Calculated properties

## tetragonal C (space group I4/mmm)
LDA (VWN) results
D(E) averaged from about 0.2 eV below to about 0.2 eV above E_F: 0.435 states/eV per atom
average band velocity magnitude at E_F: 7.461 10⁵ m/s

## monoclinic PdNb2S6 (palladium niobium sulfide) (space group C2/m), biaxially strained by +2.4% in the (010) plane
r2SCAN+D3(BJ) results
lattice parameter along the a axis: 12.09 angstrom
b lattice parameter: 3.258 angstrom
lattice parameter c: 10.18 angstrom
ρ_calc: 4.450 g/cm³
mean NN distance: 2.411 angstrom
shortest bond length from Pd to its first coordination sphere: 2.344 angstrom

## hexagonal PbTe (lead telluride) (space group P6_3/mmc), starting from the wurtzite structure
DFT (r2SCAN) results
elastic stiffness coefficient c11: 42.26 GPa
elastic stiffness coefficient c12: 45.79 GPa
elastic stiffness coefficient c13: 6.60 GPa
elastic stiffness coefficient c33: 87.89 GPa
elastic stiffness coefficient c44: 9.45 GPa
energy relative to the NiAs-type phase: 84.57 meV atom⁻¹

## tetragonal Ba4Rh2Au2CN (space group I4/mmm)
MACE-MPA-0 (machine-learned potential) results
cell volume per atom: 26.6 Å^3/atom

## tetragonal AuTaF6 (gold tantalum fluoride) (space group P4_2/mcm), using the AgTaF6 cell parameters
DFT (PBEsol) results
elastic stiffness coefficient c11: 53.39 GPa
elastic stiffness coefficient c12: 46.87 GPa
elastic stiffness coefficient c13: 37.26 GPa
elastic stiffness coefficient c33: 54.35 GPa
elastic stiffness coefficient c44: -0.06 GPa

## monoclinic AsFCl2 (space group Cm), at p = 2 GPa
rev-vdW-DF2 results
orientationally averaged effective hole mass (harmonic average): 1.383 m_e

## PbGeTeO6 (space group P-6c2)
DFT (PBEsol) results
electron effective mass m*: 0.40 m_e

## Ga4P2AsSb (space group P3m1), +1.5% biaxial strain in the (0001) plane
DFT (r2SCAN) results
E_strain: 5.008 meV atom⁻¹
mean in-plane stress σ_∥ (positive = tensile): 2.394 GPa

## Ba2NbO4 (space group I4/mmm)
BEEF-vdW results
formation energy per atom: -2.86 eV/atom

## tetragonal K2SeCl4I2 (space group I4/mmm)
DFT (PBEsol) results
cell volume per atom: 30.9 Å^3/atom

## orthorhombic Ca4TiSiO8 (space group Cmmm)
SevenNet-0 (machine-learned potential) results
cell volume per atom: 11.7 Å^3/atom

## AlB2N3 (space group Cmc21)
DFT (PBEsol) results
remark: without LO-TO splitting
top zone-centre optical mode: 996 cm⁻¹

## hexagonal RbKHgSb (rubidium potassium mercury antimonide) (space group P-6m2)
WC results
D(E) averaged from about 0.2 eV below to about 0.2 eV above E_F: 0.455 states/eV per atom

## tetragonal Na2InAlTe4 (sodium indium aluminum telluride) (space group I-4)
WC results
elastic stiffness coefficient c13: 18.91 GPa
elastic stiffness coefficient c33: 15.09 GPa
elastic stiffness coefficient c44: 10.00 GPa
ν (Hill average): 0.354
aggregate compressional wave velocity V_P: 2.545 km/s
polycrystalline shear wave velocity: 1.208 km/s

## Pb2SiGe2 (space group R3m)
optB88-vdW results
remark: doubtful: it includes the strain energy of another functional's geometry
formation energy per atom: 0.29 eV/atom

## CSi4 (space group Imm2)
CHGNet 0.3.0 (machine-learned potential) results
remark: doubtful: it relaxed to a cell whose proportions differ from the given one's by over 8%
cell volume per atom: 15.4 Å^3/atom

## trigonal Hf2TiS5Se (space group P3m1)
HSE06+D3(BJ) results
remark: doubtful
E_onset (α = 10 μm⁻¹): 2.155 eV
589 nm reflectivity: 33.04 %
RI at 589 nm: 3.649
k (589 nm): 0.430
RI at 193 nm: 2.359
k (193 nm): 1.499

## hexagonal La2S2HF (space group P-6m2)
hybrid DFT (HSE06) results
ρ_calc: 5.336 g/cm³
mean NN distance: 2.593 angstrom
lattice parameter along the a axis: 4.114 angstrom
lattice parameter c: 7.685 angstrom
average distance from the S site to its 12 nearest neighbors: 3.055 angstrom

## trigonal Hf2Nb3MoC4 (hafnium niobium molybdenum carbide) (space group P3m1)
DFT (r2SCAN) results
calculated energy band gap: 0.00 eV

## triclinic C7H7NO3S (space group P-1), at p = 6 GPa
SCAN0 results
calculated energy band gap: 3.47 eV

## V3WSi2C6 (space group P3m1), P3m1 order with 17% unlike pairs
DFT (r2SCAN) results
remark: doubtful: the average over energy may be far from the value at the Fermi level itself, and can even change the other way
D(E) averaged from about 0.4 eV below to about 0.4 eV above E_F: 0.482 states/eV per atom

## monoclinic MgLi2SiS4 (space group C2)
HSE03 results
remark: doubtful: it includes the strain energy of another functional's geometry
total energy with respect to the I-42m-ordered phase: -11.45 meV atom⁻¹

## monoclinic Sr2LaWO6 (strontium lanthanum tungsten oxide) (space group C2/m), +1% biaxial strain parallel to (001), zero out-of-plane strain
DFT (r2SCAN) results
mean NN distance: 2.140 angstrom
shortest bond length from W to its first coordination sphere: 1.973 angstrom
first-shell W bond distance (max.): 1.986 angstrom

## chalcopyrite BeGeN2
GLLB-SC results
electron effective mass m*: 0.34 m_e

## AgCdF3 (space group Pm-3m)
DFT-LDA results
elastic stiffness coefficient c11: 187.4 GPa
elastic stiffness coefficient c12: 56.97 GPa
elastic stiffness coefficient c44: 0.12 GPa

## rhombohedral CdHfF6 (cadmium hafnium fluoride) (space group R-3), at p = 6 GPa
N12-SX results
calculated energy band gap: 7.87 eV

## tetragonal TaCoGe (tantalum cobalt germanide) (space group P4_2/mmc)
DFT (PBEsol) results
D(E) averaged from about 0.4 eV below to about 0.4 eV above E_F: 0.688 states/eV per atom
total energy with respect to the F-43m-ordered phase: 364.9 meV atom⁻¹

## hexagonal SbSeBr (space group P6_3mc)
r2SCAN+D4 results
cell volume per atom: 30.1 Å^3/atom

## tetragonal Y2Co2O5 (yttrium cobalt oxide) (space group P4_2/m)
DFT (r2SCAN) results
formation energy per atom: -2.56 eV/atom

## orthorhombic SbNO (space group I2_12_12_1)
hybrid DFT (HSE06) results
remark: doubtful: two programs disagree under PBEsol
orientationally averaged effective hole mass (harmonic average): 3.641 m_e

## Sr2IrRhZn4 (space group Amm2)
hybrid DFT (HSE06) results
formation energy per atom: -0.38 eV/atom

## CrRh4NiGa2 (space group P4/mmm)
DFT (PBEsol) results
cell volume per atom: 13.0 Å^3/atom